reaction Ru(CH2CHCH2)2(cod)* → Ru(CH2CHCH2)(CH2CCH2)(cod)* + H* on Ru(0001) precovered with 7.5 CO per nm², 1.59 nm² cell, cod: 1,5-cyclooctadiene by r²SCAN+rVV10//rev-vdW-DF2 (remark: the same calculation in rev-vdW-DF2 missed its lab check on clean surfaces' barriers; the clean surface's value is doubtful; it binds differently on the clean surface) -> transition-state energy relative to that on the clean surface, both referenced to the gas phase 0.05 eV
cleavage of Ti(CH₃)Cl₃* into Ti(CH₃)Cl₂* + Cl* on an Al₃Ti(110) slab terminated by Al and pre-covered by 3.6 CH₃CH(CH₂)CH₃ per nm², surface cell area 1.4 nm² by RPBE//rev-vdW-DF2 (remark: the barrier may be too high, as the path starts above the reactants' lowest state; the clean surface was searched harder than the layer; DFT didn't follow the whole path; it binds differently on the clean surface) -> transition-state energy relative to that on the clean surface, both referenced to the gas phase 3.04 eV
Si₂H₆ decomposition (Si₂H₆* → 2 SiH₃*) on Si-terminated Mo₃Si(110) predosed with 3.7 PF₃ per nm², surface cell area 1.35 nm² by optB88-vdW//rev-vdW-DF2 (remark: the same calculation in rev-vdW-DF2 missed its lab check on clean surfaces' barriers; the layer rearranges into a higher form than its reference, and a lower one may exist; the saddle is mainly another motion than the bond's breaking; the clean surface's value is doubtful) -> transition-state energy relative to that on the clean surface, both referenced to the gas phase 0.73 eV
reaction Ti(C6H6)2* → Ti(cyclo[CCHCHCHCHCH])(C6H6)* + H* on Si-terminated C54-TiSi2(111) precovered with 7.7 CH3 per nm², surface cell area 1.82 nm² by RPBE//rev-vdW-DF2 (remark: the surface itself rearranges; the layer rearranges into a higher form than its reference, and a lower one may exist; the barrier may be too low, as DFT didn't follow the whole path; it binds differently on the clean surface) -> transition-state energy relative to that on the clean surface, both referenced to the gas phase 3.69 eV
reaction MoCp(CO)2(NO)* → MoCp(CO)2* + NO* on Mo(321) precovered with 10.8 O per nm², surface cell area 1.67 nm² by r²SCAN+rVV10//rev-vdW-DF2 (remark: the same calculation in rev-vdW-DF2 missed its lab check on clean surfaces' barriers; the clean surface's value is doubtful) -> transition-state energy relative to that on the clean surface, both referenced to the gas phase 3.50 eV
fragmentation of surface-bound Ta(CH₃)₃Cl₂ into surface-bound Ta(CH₃)₂Cl₂ and CH₃ on aluminum-terminated Al₃Ta(110) with 17.2 predeposited aluminum atoms per square nanometer, surface cell area 1.4 nm² by RPBE//rev-vdW-DF2 (remark: it binds differently on the clean surface; DFT didn't follow the whole path; the clean surface's value is doubtful) -> transition-state energy relative to that on the clean surface, both referenced to the gas phase 0.37 eV
RhCl(CO)₂* + Al* → Rh(CO)₂* + AlCl* on Rh(211) predosed to 5.6 Al per nm², surface cell area 1.07 nm² by RPBE//rev-vdW-DF2 -> transition-state energy relative to that on the clean surface, both referenced to the gas phase 0.76 eV
reaction SiH3N(CH3)2* → N(CH3)2* + SiH3* on Si-terminated tetragonal MoSi2(112) precovered with 3.6 (Cp) per nm², surface cell area 1.65 nm² by RPBE//rev-vdW-DF2 (remark: the layer rearranges into a higher form than its reference, and a lower one may exist; the search may have missed a lower arrangement of the layer; it binds differently on the clean surface; the clean surface's cell may differ in width) -> transition-state energy relative to that on the clean surface, both referenced to the gas phase 2.70 eV
the reaction Si2H6* + I* → SiH3SiH2* + HI* on Si-terminated NbSi2(10-12) precovered with 5.2 I per nm², 1.53 nm² cell by r²SCAN+rVV10//rev-vdW-DF2 (remark: the same calculation in rev-vdW-DF2 missed its lab check on clean surfaces' barriers; the barrier may be too high, as the path starts above the reactants' lowest state; the layer rearranges into a higher form than its reference, and a lower one may exist; it binds differently on the clean surface; the clean surface's value is doubtful) -> transition-state energy relative to that on the clean surface, both referenced to the gas phase 2.90 eV
SiHCl₃* → SiCl₃* + H* elementary reaction on Si-terminated PtSi ((011) facet, axes b < a < c) with an F precoverage of 5.1 per nm², surface cell area 1.58 nm² by RPBE//rev-vdW-DF2 (remark: it binds differently on the clean surface) -> transition-state energy relative to that on the clean surface, both referenced to the gas phase 1.02 eV
WBr₅* → WBr₄* + Br* on I-precovered, Si-terminated tetragonal WSi₂(112) (5.6 I/nm²), surface cell area 1.24 nm² by rev-vdW-DF2 (remark: this method missed its lab check on clean surfaces' barriers; the layer has a lower arrangement that the search missed; the surface itself rearranges; the layer rearranges into a higher form than its reference, and a lower one may exist; may include a further rebuilding of the surface; it binds differently on the clean surface) -> transition-state energy relative to that on the clean surface, both referenced to the gas phase 3.16 eV
the reaction AlH3(N(CH3)3)* → AlH2(N(CH3)3)* + H* on Ir(111) precovered with 1.9 hfac per nm², 1.61 nm² cell, hfac: hexafluoroacetylacetonate by optB88-vdW//rev-vdW-DF2 (remark: the same calculation in rev-vdW-DF2 missed its lab check on clean surfaces' barriers; the clean surface's value is doubtful; the clean surface's cell may differ in width) -> transition-state energy relative to that on the clean surface, both referenced to the gas phase -0.54 eV
the reaction AlCl3* → AlCl2* + Cl* on Al-terminated θ-CuAl2(001) precovered with 2.2 dmap per nm², 1.83 nm² cell, dmap: 1-dimethylamino-2-propoxide by RPBE//rev-vdW-DF2 (remark: the layer rearranges into a higher form than its reference, and a lower one may exist; the clean surface's cell may differ in width) -> transition-state energy relative to that on the clean surface, both referenced to the gas phase 1.25 eV
reaction Ni(CH2CHCH2)(Cp)* → Ni(CH2CHCH)(Cp)* + H* on Ni/Si-terminated NiSi(111) precovered with 3.5 CH3 per nm², surface cell area 1.16 nm² by r²SCAN+rVV10//rev-vdW-DF2 (remark: the same calculation in rev-vdW-DF2 missed its lab check on clean surfaces' barriers; the layer rearranges into a higher form than its reference, and a lower one may exist; DFT didn't follow the whole path; it binds differently on the clean surface) -> transition-state energy relative to that on the clean surface, both referenced to the gas phase 0.60 eV
TaI* → Ta* + I* bond scission on Si-terminated TaSi₂ (101̄2) pre-covered with 15.7 Si nm⁻², surface cell area 1.53 nm² by optB88-vdW//rev-vdW-DF2 (remark: the same calculation in rev-vdW-DF2 missed its lab check on clean surfaces' barriers; the surface itself rearranges; counts from the reactant's rearranged layer; the top may be too high, as its layer is in a higher form than the reactant's; the layer is metastable) -> transition-state energy relative to that on the clean surface, both referenced to the gas phase -0.86 eV
reaction ScI3* + Al* → ScI2* + AlI* on Al/Sc-terminated Al3Sc(111) precovered with 16.4 Al per nm², surface cell area 1.16 nm² by r²SCAN+rVV10//rev-vdW-DF2 (remark: the same calculation in rev-vdW-DF2 missed its lab check on clean surfaces' barriers; the surface itself rearranges) -> transition-state energy relative to that on the clean surface, both referenced to the gas phase 0.73 eV
the reaction Al(CH3)2Cl* → Al(CH3)2* + Cl* on Al/Ni-terminated NiAl(110) precovered with 2.4 dmap per nm², 1.64 nm² cell, dmap: 1-dimethylamino-2-propoxide by r²SCAN+rVV10//rev-vdW-DF2 (remark: the same calculation in rev-vdW-DF2 missed its lab check on clean surfaces' barriers; the layer has a lower arrangement that the search missed; the clean surface's cell may differ in width) -> transition-state energy relative to that on the clean surface, both referenced to the gas phase 0.62 eV
reaction AlH3(N(CH3)3)* → AlH3* + N(CH3)3* on Al-terminated RuAl(100) precovered with 2.5 (EtCp) per nm², surface cell area 1.61 nm² by optB88-vdW//rev-vdW-DF2 (remark: the same calculation in rev-vdW-DF2 missed its lab check on clean surfaces' barriers; the barrier may be too high, as the path starts above the reactants' lowest state; the layer rearranges into a higher form than its reference, and a lower one may exist; the search may have missed a lower arrangement of the layer; only an estimate, as no saddle converged; the clean surface's cell may differ in width) -> transition-state energy relative to that on the clean surface, both referenced to the gas phase 0.43 eV
the reaction Co(iPr-dad)2* → Co(CH3CH(CH3)NCHCNCH(CH3)CH3)(iPr-dad)* + H* on Co/Si-terminated CoSi(100) precovered with 3.8 I per nm², 1.56 nm² cell, iPr-dad: 1,4-diisopropyl-1,4-diazabutadiene by r²SCAN+rVV10//rev-vdW-DF2 (remark: the same calculation in rev-vdW-DF2 missed its lab check on clean surfaces' barriers; the energy of spin polarization is rev-vdW-DF2's; the search may have missed a lower arrangement of the layer; the slab's lower magnetic state isn't used; it binds differently on the clean surface) -> transition-state energy relative to that on the clean surface, both referenced to the gas phase -0.11 eV
the reaction Co(CO)3(NO)* → Co(CO)3* + NO* on Al/Co-terminated CoAl(110) precovered with 4.4 CH3 per nm², 0.91 nm² cell by RPBE//rev-vdW-DF2 (remark: the barrier may be too high, as the path starts above the reactants' lowest state; the saddle has no imaginary mode on a rigid slab; the layer rearranges into a higher form than its reference, and a lower one may exist; the clean surface's value is doubtful) -> transition-state energy relative to that on the clean surface, both referenced to the gas phase 1.23 eV